Computed values

G0W0@r2SCAN + r2SCAN relaxation energies gives a substitutional lead dopant (Pb<sub>C</sub>) in diamond (C) (remark: spin-orbit coupling matters here, and is left out; not converged with the cell's size; the host's gap may be too narrow; not checked against measurements) a transition level above valence band (+1/0) of 0.44 eV.
r2SCAN+rVV10 gives one Kr atom in amorphous organosilicate dielectric (SiCOH) averaging 0.33 methyl groups per silicon atom (simulated as Si<sub>30</sub>C<sub>10</sub>O<sub>55</sub>H<sub>30</sub>) (most stable location in one simulation box, center-to-nearest-atom distance in undisturbed glass: 3.22 Å, shortest contact: Kr···H 3.28 Å) (remark: not checked against measurements; the glass is a bond-switching model) a solution energy (from the free gas, negative if bound) of -0.31 eV and a zero-point correction to the solution energy of 0.00 eV.